Computed values

## Cd3HgSb4S8Cl4 (Pm)
PBE results
density: 4.777 g/cm³
mean distance to the nearest neighbour: 2.553 Å
lattice constant a: 9.425 Å
lattice constant b: 3.994 Å
lattice constant c: 13.14 Å
β of the conventional cell: 90.68 °

## vacancy-ordered double perovskite Cs2SnCl6 (Fm-3m), (111) surface, 6.0 Å film
LDA results
electron affinity: 4.12 eV

## 1T-SnSSe, sheet, 3L
PBE+D3 results
remark: doubtful
electron affinity: 5.56 eV

## Mg2SnCdSe4 (No. 123), chlorine substituting for selenium (next to 4 Cd and 2 Mg), Cl doping level: 25%
PBEsol results
lattice constant a: 4.047 Å
lattice constant c: 11.27 Å
mean distance from the doped site to its 6 nearest neighbours: 2.856 Å
change in volume per atom: 2.153 %